First-principles data

Calculations on the ligand transfer F* + TiCl4 → Cl* + TiFCl3, which hands Cl to a top Hf atom (originally bonded to 5 F and 3 O; already with 2 Cl in place of as many F; already 2.8 Å from its original site) on fluorinated monoclinic HfO₂(1̄11) surface at a F coverage of 18.3 nm⁻² (periodic surface cell, 1.31 nm² in area) with RPBE//r2SCAN+rVV10 (remark: r2SCAN+rVV10 missed its lab check on barriers; a higher saddle may lie on the way; a lower path may exist; the barrier may be largely the molecule's release from another site; the starting surface has a lower form; the surface is metastable, as it has a lower form) yield a transition-state energy (relative to the separated reactants) of 2.18 eV and a reverse barrier (from the adsorbed products) of -0.09 eV. With hybrid DFT (HSE06), we obtain for an As_N center in w-indium nitride (electrically neutral) a distance from As to In (the 3 nearest In) of 2.46 Å, a stretching force constant between As and In (the 3 nearest In) of 10.0 eV/Å², a distance from As to In (the 4th nearest In) of 2.49 Å and a stretching force constant between As and In (the 4th nearest In) of 8.8 eV/Å². Calculations on the reaction CoH(PF3)4* → Co(PF3)4* + H* on Co/Si-terminated CoSi2(110) with RPBE//rev-vdW-DF2 (remark: the reactant is unbound in this method, so this means little) yield an activation barrier from the adsorbed reactant of 1.01 eV. With B2GP-PLYP-D3(BJ)//ωB97X-D3(BJ), we obtain for the gas-phase dissociative electron attachment e⁻ + Mn(OH)(acac) → Mn(OH) + acac⁻ (acac: acetylacetonato) (remark: not checked against measurements) a thermochemical threshold energy at 0 K of 1.77 eV.